Compound; Symmetry; Functional; Remark; net magnetization [Bohr magnetons per atom]
Zn2Be5O7; C2, No. 5; r²SCAN; -; 0.00
T′-praseodymium cuprate; -; r²SCAN; 4f moments left out; 0.00
tetragonal silver(I,III) oxide; -; r²SCAN; -; 0.00
SrCa(O2)2; P2/c; r²SCAN; -; 0.00
PtSnSi; F-43m; r²SCAN; -; 0.00
YHf2NbC2N2; R-3m, No. 166; r²SCAN; -; 0.00
Sc2Re3Os; P63/mmc; r²SCAN; -; 0.00
KBa3Pb3Cl13; R3, No. 146; r²SCAN; -; 0.00
Mg2BN2F; P-6m2; r2SCAN+rVV10; -; 0.00
Sr3GaN3; P63/m; r2SCAN+rVV10; -; 0.00
La2Ir; Fm-3m; r²SCAN; -; 0.00
VWNi2B2; Pmn21; r²SCAN; -; 0.00